First-principles data

4H-silicon carbide, carbon–hydrogen defect pair (C(Si)–Hᵢ), 4H polytype, charge -1, on the Si site with 4 C at 1.88 to 1.89 Å by r2SCAN meta-GGA (remark: such values missed their lab check) -> C 1s binding energy shift relative to defect-free bulk in the initial-state approximation (single atom 0.6 Å from the defect centre) 1.14 eV, mean initial-state C 1s binding energy shift of 3 atoms at 1.8 Å from the defect centre, relative to the pristine crystal 0.24 eV, C 1s binding energy shift relative to defect-free bulk in the initial-state approximation (single atom 2.1 Å from the defect centre) -1.99 eV, C 1s binding energy shift relative to defect-free bulk in the initial-state approximation (single atom 3.1 Å from the defect centre) -0.46 eV, mean initial-state C 1s binding energy shift of 2 atoms at 4.7 Å from the defect centre, relative to the pristine crystal -0.59 eV
cubic diamond (carbon), substitutional nitrogen dopant (N(C)), charge -1 by r2SCAN meta-GGA (remark: such values missed their lab check) -> C 1s binding energy shift relative to defect-free bulk in the initial-state approximation (single atom 3.1 Å from the defect centre) -0.84 eV, mean initial-state C 1s binding energy shift of 3 atoms at 4.2 Å from the defect centre, relative to the pristine crystal -1.12 eV